First-principles data

- Zn$_{7}$MgSe$_{8}$ (space group F$\bar{4}$3m, no. 216), Bi$_{\mathrm{Zn}}$ defect, ordered alloy, Wyckoff position 4b, coordinated by 4 Se at an average distance of 2.47 Å: DD-RSH-CAM (remark: a charge may not be stable; a lower state may be missing; a further charge may be stable) highest stable charge 2 e
- luzonite-type AlGa$_{3}$As$_{4}$, Mg$_{\mathrm{i}}$ defect, chemically ordered alloy: HSE (remark: a further charge may be stable; a lower state may be missing; this method missed its lab check) highest stable charge 2 e
- AlInP$_{2}$ (space group P$\bar{4}$m2, no. 115), I$_{\mathrm{P}}$ defect: r2SCAN with HSE06 band edges highest stable charge 2 e, lowest stable charge 0.00 e
- zircon-type ZrSiO$_{4}$, Ta$_{\mathrm{Zr}}$ defect: r2SCAN with HSE06 band edges (remark: this method missed its lab check) highest stable charge 1 e, lowest stable charge 0.00 e